* RuAl12 (Im-3), (001) surface, 11.2 Å film: TASK E_vac − EF 3.83 eV